## amorphous InGaZnO_x (In/Ga/Zn molar ratio 2/1/2), O atom (neighbours Ga at 1.86 Å (which has 5 O), Zn at 1.96 Å (4 O), In at 2.02 Å (5 O); 2.5 Å from the defect) at interstitial H (charge -1; as H on metal; nearest metals Zn at 1.7 Å, Zn at 1.7 Å, In at 2.7 Å, In at 3.2 Å and Zn at 3.4 Å)
r2SCAN ΔSCF results
remark: not checked against measurements; a learned potential made the glass; usually not the lowest form at this charge; without the cell's charged background, about 0.2 eV higher per unit of positive charge
O 1s core-level shift (CLS) from the mean O binding energy in the pristine film: -0.82 eV

## Si(001)/SiO₂/Al₂O₃ stack, O atom (bonded to 2 Si at 1.61 to 1.65 Å with an angle of 138°; 3.4 Å from the defect's centre; 0.8 Å into the amorphous SiO2 from the Si/SiO2 interface at the channel's lower face) at a Si dangling bond (backed by three Si) (charge 0; spin moment 1 μB; 0.7 Å into the Si from the Si/SiO2 interface at the channel's lower face) in a stack
PBEsol ΔSCF on HSE06 geometries results
remark: atoms' shifts narrowly missed their lab check; one small model of the interface; the mean of any spin-split line
ΔEB(O 1s) relative to the same atom in the defect-free system: -0.04 eV

## a-Al₂O₃/(2̄01) β-Ga₂O₃ heterostructure, O atom (bonded to 2 Al at 1.76 to 1.78 Å with an angle of 126°; 1.0 Å into the amorphous Al2O3 from the interface) in a stack
r2SCAN ΔSCF on HSE06 geometries results
remark: atoms' shifts narrowly missed their lab check; one small model of the interface; the glass has partly ordered; includes this model's interface dipole
O 1s CLS vs. the average BE in the β-Ga₂O₃ interior: -0.17 eV

## argutite (GeO₂), Ge vacancy defect adjacent to the H interstitial, charge -3, atom: O with 2 Ge at 1.76 Å, 2.0 Å from the defect
PBEsol ΔSCF on r2SCAN geometries results
remark: such values missed their lab check
ΔEB(O 1s) relative to the perfect crystal: -2.49 eV